Calculated properties

Calculations on a (10-10)-oriented Mg₂In₇ surface (P-31m) (10.3 Å thick layer) with PET-OMat-S (machine-learned potential) yield a surface formation energy of 0.4 J/m². Calculations on a (100)-oriented SrRhNiSb₂ surface (P4/nmm) (6.7 Å thick layer) with MACE-MPA-0 (machine-learned potential) yield a surface formation energy of 0.7 J/m².